Calculated properties

According to MACE-MPA-0 (machine-learned potential), Zn4Si3GeO12 (R3) has a bulk modulus B of 211 GPa.
At the HSE06 level, the (11-20) surface of BaSn2Te3 (P-3m1) (9.2 Å film) shows a theoretical E_g of 1.6 eV.
At the mBJ level, Cu2 Mg1 S4 Ti1 (I-4, tetragonal) shows a hole eff. mass (directional harmonic avg.) of 1.686 mₑ.
At the r²SCAN+rVV10 level, Sn4Se3STe4 (Cm) shows a formation energy of -0.3 eV atom⁻¹.
According to PET-OMat-S (machine-learned potential), CaPtAl (P-62m) has a G_VRH of 30.52 GPa, a VRH Young's modulus of 81.70 GPa, a second-order elastic constant C11 of 112.9 GPa, a second-order elastic constant C12 of 67.41 GPa, a second-order elastic constant C13 of 66.67 GPa and a second-order elastic constant C33 of 133.6 GPa.
At the LDA level, Cr1 Pd1 Pt2 (P4/mmm, tetragonal) shows a mean atomic volume of 14 Å³/atom.
According to LDA, a sheet of Hf3VTe8 (R-3m) (2 layers) has an electronic density of states near the Fermi level (within about 0.2 eV) of 0.489 states/eV per atom and a spin polarization ratio near the Fermi energy of 57.96 %.
At the PBEsol level, C1 N2 Nb3 (P-6m2, hexagonal) shows an electronic density of states near the Fermi level (within about 0.4 eV) of 0.395 states/eV per atom.
At the PBEsol level, Be substituting for Ni in Ni3C (R-3c) (1 in 24) shows an electronic density of states near the Fermi level (within about 0.4 eV) of 0.581 states/eV per atom.
At the SevenNet-0+D3(BJ) (machine-learned potential) level, Cs2 F6 Mg1 Mn1 (P4/mmm, tetragonal) shows a G_VRH of 30.01 GPa, a VRH Young's modulus of 77.16 GPa, a second-order elastic constant C11 of 103.5 GPa, a second-order elastic constant C12 of 34.92 GPa, a second-order elastic constant C13 of 42.52 GPa and a second-order elastic constant C33 of 92.50 GPa.
According to r2SCAN, a (110) slab of B2 Ru1 (about 7 Å thick) has a theoretical E_g of 0.0 eV.
At the HISS level, In(W) (6-fold site) in a sheet of S1 Te1 W1 (1 in 12) (remark: doubtful) shows an IP of 5.4 eV.
At the HSE06 level, a neutral F vacancy in MnTiF6 (R-3) (32-atom cell) shows a theoretical largest energy gap near the Fermi level of 1.756 eV, a theoretical highest occupied to lowest unoccupied eigenvalue gap of 0.740 eV, a net spin magnetic moment per cell of 21 μ_B and a largest atomic spin magnetic moment of 4.442 μ_B.
According to HSE06, the (11-20) surface plane of In1 Mg2 N1 (R-3m, rhombohedral) (6.4 Å film) (remark: doubtful: it includes the strain energy of another functional's geometry) has a γ_surf of 1.2 J m-2.
According to PBEsol, Ta substituting for Ti (site 2 of 2) in Ti3VC3 (Cmcm) (1 in 12) has a substitution energy of 0.0 eV.
At the PBEsol level, Cs2Sn2Bi2I3Br9 (P1) shows an E_mix (ref. CsSnBiBr₆ and CsSnBiI₆, both P-31c) of -0.805 meV/atom.
According to r2SCAN, Ti substituting for Zn in spinel ZnGa2O4 (Fd-3m) (1 in 4) has a substitution energy of -0.5 eV.
According to HSE06, the (100) surface plane of Al2 As1 In3 Sb4 (C2, monoclinic) (19.8 Å film) has an IP of 5.0 eV.
According to MACE-MPA-0 (machine-learned potential), Cd1 Pb3 Te4 (R-3m, rhombohedral) has a formation energy of -0.4 eV atom⁻¹.
At the SevenNet-l3i5 (machine-learned potential) level, neutral v(Se) in a sheet of Nb3 Se2 (45-atom cell, Nb-rich) shows an E_f of 1.3 eV.
At the HSEsol level, the (100) surface plane of C1 N5 Nb2 Ti4 (C2/m, monoclinic) (13.6 Å film) shows an electron work function of 3.2 eV.
According to N12, the (001) surface of Ni8Sn2Sb (Immm) (10.9 Å film) has an electron work function of 4.2 eV.
At the r2SCAN level, the (100) surface plane of S1 Zr1 (P4/nmm, tetragonal) (16.1 Å film) shows an electronic density of states near the Fermi level (within about 0.2 eV) of 0.497 states/eV per atom.
According to PBEsol, Si(Ga) (site 2 of 4) in Fe1 Ga10 La2 (Fmmm, orthorhombic) (1 in 20) (remark: not the ground state) has a lattice constant a of 6.014 Å, a length of lattice vector b of 6.045 Å, a unit cell dimension c of 26.50 Å, an avg. dopant–NN distance (5 neighbors) of 2.518 Å and a per-atom volume change ΔV/V_0 of -0.336 %.
At the PBEsol level, the (100) surface plane of Mo3 Ta4 (C2/m, monoclinic) (5.1 Å film) shows a theoretical E_g of 0.0 eV.
At the r2SCAN level, the (010) surface plane of Au2 S4 Sn1 Sr1 (I222, orthorhombic) (19.0 Å film) shows a theoretical E_g of 1.5 eV.
According to r2SCAN, Cd1 S12 Ta5 (P3, trigonal) (far pair) (remark: doubtful: it includes the strain energy of another functional's geometry) has a pair interaction energy (negative = attractive) of -1.171 eV.
At the MACE-MPA-0 (machine-learned potential) level, neutral v(Cu) (site 2 of 5) in Cu10 Mg1 Sr1 (Pmmm, orthorhombic) (24-atom cell, from the pure elements) shows an E_f of 1.0 eV.
At the HSE12s level, the (110) surface of VTc (Pm-3m) (4.2 Å film) shows an electronic density of states near the Fermi level (within about 0.2 eV) of 0.596 states/eV per atom.
At the SevenNet-l3i5 (machine-learned potential) level, neutral Hf(Ag) in Ag1 Hf5 Sn3 (P6₃/mcm, hexagonal) (36-atom cell, from the pure elements) shows an E_f of 0.4 eV.
At the r2SCAN level, Ca4 Cu2 O5 S1 (C2/m, monoclinic) (remark: doubtful: the cell and its end members may not have kept one structure) shows an E_mix (ref. Ca₂CuO₃ and Ca₂CuS₃, both Immm) of 69.66 meV/atom.
According to MACE-MPA-0 (machine-learned potential), V2Ti2O7 (P-1) (remark: without LO-TO splitting) has an ω_max(Γ) of 781 1/cm.